Simulation summary

crystal, symmetry, system, method, volume per atom [Å3/atom]
CaHf2O6Pb, P4/mmm, -, PBE, 14.2
ordered Hg0.25Zn0.75S0.5Se0.5, Cm, +0.75% uniaxial deformation along [100], Stillinger-Weber (force field), 22.6
GaO3Sc, Pnma, -, MACE-MPA-0 (machine-learned potential), 10.4
O6Pb2SbTa, Pmm2, -, rev-vdW-DF2, 16.3
InLiO, P4/mmm, (110) plane strained biaxially by +1.5%, PET-OMAD-S (machine-learned potential), 13.4
N2TaW, Pmm2, -, PET-OMat-S (machine-learned potential), 10.7
Ag6BSi2, P-62m, -, SevenNet-0 (machine-learned potential), 16.7
In3GaS6, R3, -, PBE+D3(BJ), 21.1